Simulation summary

SrPbO2 (P4/mmm) | WC | volume 17.2 Å³ per atom
SnGe3O8 (C2/m) | HSE06 | theoretical widest gap near the Fermi level 3.389 eV | theoretical gap between filled and empty levels 3.389 eV
Ir-Rh-In compound IrRhIn2 (P4/mmm, #123), substitutional Ni on the Rh site (Ni_Rh), 1 in every 8 substituted | LDA | density of states within about 0.4 eV of the Fermi level 0.472 states/eV per atom
Y5Au2Sb (I4/mcm), neutral Y interstitial, 32-atom cell, from the pure elements | PET-OMAD-S (machine-learned potential) | defect formation energy 2.97 eV
Al5P2AsSb2 (R3m, #160) | MACE-MPA-0 (machine-learned potential) | shear modulus (Hill average) 30.27 GPa | Young's modulus (Hill average) 79.66 GPa | elastic constant C11 117.5 GPa | elastic constant C12 50.12 GPa | elastic constant C13 46.75 GPa | elastic constant C33 127.1 GPa
Y2Pt3AlSi4 (P-4m2) | r²SCAN | lattice constant a 4.053 Å | lattice constant c 10.45 Å
iridium antimonide IrSb (P6_3/mmc, #194), (11-20) face, 12.0 Å slab | r²SCAN | density of states within about 0.2 eV of the Fermi level 0.393 states/eV per atom
potassium lanthanum sulfide KLaS2 (R-3m, #166), (11-20) face, 10.6 Å slab | GGA-PBEsol | ionization potential 4.34 eV